hybrid DFT (HSE06) predicts that Na4Be4AsP3 (I4mm) (at 9 GPa) has a calculated direct band gap of 2.252 eV. evGW@r2SCAN predicts that NaHgBiF6 (P3, trigonal) has a calculated direct band gap of 7.120 eV. HSE12s predicts that Si2S3O (C2, monoclinic) (+1% biaxial strain in the (010) plane) has a calculated direct band gap of 4.577 eV, an elastic strain energy of 1.165 meV per atom and a ⟨σ_∥⟩ (tension positive) of 0.890 GPa. DFT-PBEsol predicts that NaScPb2O6 (R3) (+0.5% biaxial strain in the (10-10) plane) has a calculated direct band gap of 1.081 eV. HISS+SOC gives La2SnSe4 (C2/m) a calculated direct band gap of 2.002 eV. DFT-PBEsol gives B5N2P2As (I-4m2, tetragonal) (remark: doubtful: the gap is so narrow that the bands may be crossed or inverted) a calculated direct band gap of 0.083 eV. r2SCANh gives AgCuGa2O4 (P-6m2) (-3.6% biaxial strain in the (0001) plane) a calculated direct band gap of 2.643 eV. LDA (VWN) predicts that SnPtS2Se2 (Imm2) has a calculated direct band gap of 0.551 eV. DSH gives NaLuO2 (P6_3/mmc, hexagonal) (at 4 GPa) a calculated direct band gap of 7.390 eV. r2SCAN+D3(BJ)-ATM predicts that SnH4 (stannane) (C2/c, monoclinic) (at 2 GPa) has a calculated direct band gap of 4.989 eV. r2SCAN0 gives BaBSe3 (P1, triclinic) (on the lattice of BaBS3) a calculated direct band gap of 2.627 eV. mBEEF gives In3Al4P4As3 (R3m, rhombohedral) a calculated direct band gap of 1.251 eV. vdW-DF3-opt1 predicts that HgMgC4N4S4 (I-4, tetragonal) (remark: doubtful: it relaxed to a cell whose proportions differ from the given one's by over 8%) has a calculated direct band gap of 2.425 eV. hybrid DFT (HSE06) predicts that MgIn2Se4 (magnesium indium selenide) (I-42m, tetragonal) has a calculated direct band gap of 1.997 eV. rev-vdW-DF2 gives monoclinic aluminum niobate (-1.5% uniaxial strain along [010]) a calculated direct band gap of 3.863 eV. TASK predicts that M-type lutetium tantalate (C2/c, monoclinic) (-2.4% biaxial strain in the (001) plane, other dimensions held) has a calculated direct band gap of 5.243 eV.